DFT results

At the HISS level, a pair made of a substitutional Al impurity at the Hf site and a vacancy on the O sublattice in m-HfO₂ (O site type: 4 × Hf at mean 2.20 Å, spin polarization 0 μB at q = -1 and 1 μB at q = -2) (remark: the pair isn't bound at some charges; such barriers missed their lab check, and real ones can be far lower) shows a classical e⁻ capture barrier (CCD curve crossing, q_initial = -1) of 0.12 eV.
At the r2SCAN level, a substitutional vanadium impurity at the Al site in alpha-Al₂O₃ (spin-polarized, total moment 1 μB at charge state +1 and 2 μB at charge state 0) (remark: from an extrapolated curve; such barriers missed their lab check, and real ones can be far lower) shows a hole capture barrier E_b (classical, CCD, initial charge state q = 0) of 0.35 eV.
According to r2SCAN, a pair made of substitutional Au and a Li interstitial in Si (spin-polarized, total moment 3 μB at charge state +1 and 2 μB at charge state 0) (remark: the spin is unsure; a lower electronic state was found; from an extrapolated curve; such barriers missed their lab check, and real ones can be far lower) has a classical e⁻ capture barrier (CCD curve crossing, q_initial = +1) of 1.32 eV and a hole capture barrier E_b (classical, CCD, initial charge state q = 0) of 0.00 eV.
At the HISS level, a substitutional Co impurity at the Ti site in rutile (TiO₂) (spin-polarized, total moment 2 μB at charge state +1 and 1 μB at charge state 0) (remark: one charge is never the lowest (negative U); the same atoms are lower as another defect; a lower electronic state was found; a real capture probably passes through an excited state; depends on the cell's size; from an extrapolated curve; such barriers missed their lab check, and real ones can be far lower) shows a classical e⁻ capture barrier (CCD curve crossing, q_initial = +1) of 0.66 eV and a ΔE_b for e⁻ capture (Marcus), initial charge state +1 of 0.21 eV.
At the DD-r2SCAN level, a pair made of a substitutional Mg impurity at the Ga site and a vacancy on the Ga sublattice in GaN (spin-polarized, total moment 2 μB at charge state -2 and 1 μB at charge state -3) (remark: the pair isn't bound at some charges; such barriers missed their lab check, and real ones can be far lower) shows a classical e⁻ capture barrier (CCD curve crossing, q_initial = -2) of 0.10 eV, a ΔE_b for e⁻ capture (Marcus), initial charge state -2 of 0.12 eV and a Marcus activation energy for hole capture by the defect in charge state -3 of 1.31 eV.
According to DD-r2SCAN, S on O's site in HfZrO4 (Pc) (on the O site with 2 Hf + 1 Zr neighbours at a mean 2.11 Å, net spin 1 μB at charge +3 and 0 μB at charge +2, in a metastable form at charge +3) (remark: one charge is never the lowest (negative U); the host also self-traps holes; such barriers missed their lab check, and real ones can be far lower) has a hole capture barrier E_b (classical, CCD, initial charge state q = +2) of 0.01 eV and a Marcus activation energy for hole capture by the defect in charge state +2 of 0.03 eV.
According to HSE06, interstitial N in 4H-SiC (P63mc) (net spin 1 μB at charge 0 and 0 μB at charge -1, in a metastable form at charge 0) (remark: the carrier moves to other atoms on the way, and a lower barrier may exist; the carrier changes its orbital on the way; such barriers missed their lab check, and real ones can be far lower) has a hole capture barrier E_b (classical, CCD, initial charge state q = -1) of 0.60 eV and a Marcus activation energy for hole capture by the defect in charge state -1 of 0.06 eV.
At the DD-r2SCAN level, a substitutional N impurity at the O site in zircon (ZrSiO₄) (spin-polarized, total moment 1 μB at charge state +4 and 2 μB at charge state +3) (remark: it has rearranged away from the named sites; the same atoms are lower as another defect; one charge is never the lowest (negative U); one vibration describes it poorly; from an extrapolated curve; such barriers missed their lab check, and real ones can be far lower) shows a hole capture barrier E_b (classical, CCD, initial charge state q = +3) of 0.46 eV.
According to r2SCAN, a pair made of a substitutional C impurity at the Si site and a vacancy on the Ge sublattice in zinc-blende SiGe (No. 216) (chemically ordered alloy, total spin moment of 1 μ_B in the -1 charge state and 0 μ_B in the -2 charge state) (remark: the same atoms are lower as another defect; such barriers missed their lab check, and real ones can be far lower) has a classical e⁻ capture barrier (CCD curve crossing, q_initial = -1) of 0.00 eV, a ΔE_b for e⁻ capture (Marcus), initial charge state -1 of 0.00 eV and a Marcus activation energy for hole capture by the defect in charge state -2 of 0.62 eV.
At the r2SCAN level, interstitial As in zinc-blende GaAs (F-43m) (net spin 1 μB at charge 0 and 0 μB at charge -1, in a metastable form at charge 0) (remark: such barriers missed their lab check, and real ones can be far lower) shows a classical e⁻ capture barrier (CCD curve crossing, q_initial = 0) of 0.01 eV, a ΔE_b for e⁻ capture (Marcus), initial charge state 0 of 0.00 eV and a Marcus activation energy for hole capture by the defect in charge state -1 of 0.18 eV.
At the HISS level, Cr on In's site in zinc-blende InP (F-43m) (net spin 2 μB at charge +1 and 3 μB at charge 0) (remark: may be a broken-symmetry spin state; from an extrapolated curve; such barriers missed their lab check, and real ones can be far lower) shows a classical e⁻ capture barrier (CCD curve crossing, q_initial = +1) of 2.31 eV.
At the DD-r2SCAN level, a substitutional Mo impurity at the Cd site in CdTe (spin-polarized, total moment 2 μB at charge state +2 and 3 μB at charge state +1) (remark: from an extrapolated curve; such barriers missed their lab check, and real ones can be far lower) shows a classical e⁻ capture barrier (CCD curve crossing, q_initial = +2) of 0.74 eV and a hole capture barrier E_b (classical, CCD, initial charge state q = +1) of 0.02 eV.
At the HISS level, Sn on In's site next to a vacancy of In in bixbyite In2O3 (Ia-3) (on the In site with 6 O neighbours at a mean 2.18 Å and the In site with 6 O neighbours at a mean 2.19 Å, net spin 1 μB at charge -1 and 0 μB at charge -2, in a metastable form at charge -2) (remark: one charge is never the lowest (negative U); the host also self-traps holes; from an extrapolated curve; such barriers missed their lab check, and real ones can be far lower) shows a hole capture barrier E_b (classical, CCD, initial charge state q = -2) of 0.22 eV.
At the HISS level, a substitutional Tc impurity at the Al site in AlN (spin-polarized, total moment 1 μB at charge state +1 and 0 μB at charge state 0) (remark: from an extrapolated curve; such barriers missed their lab check, and real ones can be far lower) shows a hole capture barrier E_b (classical, CCD, initial charge state q = 0) of 2.15 eV.
At the r2SCAN level, a pair made of a substitutional N impurity at the O site and a vacancy on the Ga sublattice in beta-Ga₂O₃ (No. 12) (4 O around the Ga site (mean 1.84 Å) and 3 Ga around the O site (mean 1.87 Å), M = 1 μ_B for charge -1, 0 μ_B for charge -2, charge -1 in its metastable form) (remark: one charge is never the lowest (negative U); such barriers missed their lab check, and real ones can be far lower) shows a classical e⁻ capture barrier (CCD curve crossing, q_initial = -1) of 0.00 eV.
According to r2SCAN, a pair made of a substitutional Al impurity at the Si site and a vacancy on the O sublattice in α-quartz SiO₂ (No. 154) (spin-polarized, total moment 1 μB at charge state 0 and 0 μB at charge state -1) (remark: one charge is never the lowest (negative U); such barriers missed their lab check, and real ones can be far lower) has a classical e⁻ capture barrier (CCD curve crossing, q_initial = 0) of 0.36 eV, a ΔE_b for e⁻ capture (Marcus), initial charge state 0 of 0.51 eV, a hole capture barrier E_b (classical, CCD, initial charge state q = -1) of 0.48 eV and a Marcus activation energy for hole capture by the defect in charge state -1 of 0.12 eV.
According to r2SCAN, Hf on In's site next to W on In's site in InGaZnO4 (P2/m) (with its cations ordered, on the In site with 6 O neighbours at a mean 2.19 Å and the In site with 6 O neighbours at a mean 2.19 Å, net spin 1 μB at charge +3 and 2 μB at charge +2, in a metastable form at charge +3) (remark: the pair isn't bound at some charges; from an extrapolated curve; such barriers missed their lab check, and real ones can be far lower) has a classical e⁻ capture barrier (CCD curve crossing, q_initial = +3) of 0.06 eV, a ΔE_b for e⁻ capture (Marcus), initial charge state +3 of 0.06 eV and a Marcus activation energy for hole capture by the defect in charge state +2 of 0.14 eV.
At the HISS level, a substitutional Co impurity at the Al site in rhombohedral LaAlO₃ (total magnetization (μB): 2 for q = 0, 3 for q = -1, metastable minimum for q = 0) (remark: a lower electronic state was found; from an extrapolated curve; such barriers missed their lab check, and real ones can be far lower) shows a hole capture barrier E_b (classical, CCD, initial charge state q = -1) of 0.27 eV.
According to HISS, a substitutional Zr impurity at the Y site in C-type Y₂O₃ (Y site, CN = 6 (O), d_avg = 2.28 Å, M = 1 μB (q = 0), 0 μB (q = -1), metastable at q = 0) (remark: such barriers missed their lab check, and real ones can be far lower) has a classical e⁻ capture barrier (CCD curve crossing, q_initial = 0) of 0.11 eV and a ΔE_b for e⁻ capture (Marcus), initial charge state 0 of 0.11 eV.
At the HISS level, a substitutional Sc impurity at the Ce site in ceria (CeO₂) (No. 225) (spin-polarized, total moment 1 μB at charge state 0 and 0 μB at charge state -1) (remark: the carrier changes its orbital on the way; from an extrapolated curve; such barriers missed their lab check, and real ones can be far lower) shows a hole capture barrier E_b (classical, CCD, initial charge state q = -1) of 0.00 eV.
According to HSE06, a substitutional Hf impurity at the Ga site in GaP (spin-polarized, total moment 0 μB at charge state +1 and 1 μB at charge state 0) (remark: from an extrapolated curve; such barriers missed their lab check, and real ones can be far lower) has a classical e⁻ capture barrier (CCD curve crossing, q_initial = +1) of 1.01 eV.
According to HSE06, Fe on Hf's site in HfSiO4 (I41/amd) (net spin 5 μB at charge -1 and 4 μB at charge -2) (remark: such barriers missed their lab check, and real ones can be far lower) has a classical e⁻ capture barrier (CCD curve crossing, q_initial = -1) of 1.55 eV and a ΔE_b for e⁻ capture (Marcus), initial charge state -1 of 1.45 eV.
At the HSE06 level, Cr on Zn's site in zinc-blende ZnSe (F-43m) (net spin 4 μB at charge 0 and 5 μB at charge -1) (remark: such barriers missed their lab check, and real ones can be far lower) shows a classical e⁻ capture barrier (CCD curve crossing, q_initial = 0) of 0.00 eV and a ΔE_b for e⁻ capture (Marcus), initial charge state 0 of 0.00 eV.
According to r2SCAN, a pair made of a substitutional N impurity at the O site and a vacancy on the Zn sublattice in ZnO (total magnetization (μB): 2 for q = +1, 1 for q = 0, metastable minimum for q = +1) (remark: one charge is never the lowest (negative U); such barriers missed their lab check, and real ones can be far lower) has a hole capture barrier E_b (classical, CCD, initial charge state q = 0) of 0.00 eV.
According to HISS, a pair made of a substitutional Hf impurity at the Si site and a vacancy on the N sublattice in β-Si₃N₄ (N site, CN = 3 (Si), d_avg = 1.73 Å, M = 0 μB (q = -1), 1 μB (q = -2), metastable at q = -2) (remark: such barriers missed their lab check, and real ones can be far lower) has a classical e⁻ capture barrier (CCD curve crossing, q_initial = -1) of 0.04 eV and a ΔE_b for e⁻ capture (Marcus), initial charge state -1 of 0.04 eV.
According to DD-r2SCAN, a substitutional N impurity at the O site in m-ZrO₂ (O site, CN = 3 (Zr), d_avg = 2.09 Å, M = 0 μB (q = +3), 1 μB (q = +2), metastable at q = +3) (remark: one charge is never the lowest (negative U); a lower electronic state was found; from an extrapolated curve; such barriers missed their lab check, and real ones can be far lower) has a classical e⁻ capture barrier (CCD curve crossing, q_initial = +3) of 2.40 eV.
At the DD-r2SCAN level, a substitutional Zn impurity at the B site in c-BN (spin-polarized, total moment 2 μB at charge state +1 and 1 μB at charge state 0) (remark: from an extrapolated curve; such barriers missed their lab check, and real ones can be far lower) shows a hole capture barrier E_b (classical, CCD, initial charge state q = 0) of 0.01 eV.
According to DD-r2SCAN, a pair made of substitutional C and substitutional S in Ge (spin-polarized, total moment 1 μB at charge state +1 and 0 μB at charge state 0) (remark: from an extrapolated curve; such barriers missed their lab check, and real ones can be far lower) has a hole capture barrier E_b (classical, CCD, initial charge state q = 0) of 0.07 eV.
According to DD-r2SCAN, a vacancy on the Sn sublattice in rutile SnO₂ (spin-polarized, total moment 2 μB at charge state -2 and 1 μB at charge state -3) (remark: one charge is never the lowest (negative U); from an extrapolated curve; such barriers missed their lab check, and real ones can be far lower) has a hole capture barrier E_b (classical, CCD, initial charge state q = -3) of 0.74 eV.
According to DD-r2SCAN, Au on Ge's site in rutile GeO2 (P42/mnm) (net spin 0 μB at charge +1 and 1 μB at charge 0, in a metastable form at charge 0) (remark: the carrier changes its orbital on the way; from an extrapolated curve; such barriers missed their lab check, and real ones can be far lower) has a classical e⁻ capture barrier (CCD curve crossing, q_initial = +1) of 0.40 eV.
At the DD-r2SCAN level, a substitutional Rh impurity at the Ti site in tetragonal SrTiO₃ (No. 140) (spin-polarized, total moment 2 μB at charge state +1 and 1 μB at charge state 0) (remark: depends on the cell's size; may include a distortion of the host itself; from an extrapolated curve; such barriers missed their lab check, and real ones can be far lower) shows a classical e⁻ capture barrier (CCD curve crossing, q_initial = +1) of 0.83 eV and a hole capture barrier E_b (classical, CCD, initial charge state q = 0) of 0.03 eV.
According to HISS, a substitutional Co impurity at the Mg site in MgO (total magnetization (μB): 0 for q = +1, 1 for q = 0, metastable minimum for q = 0) (remark: the spin is unsure; a lower electronic state was found; a real capture probably passes through an excited state; from an extrapolated curve; such barriers missed their lab check, and real ones can be far lower) has a classical e⁻ capture barrier (CCD curve crossing, q_initial = +1) of 1.42 eV.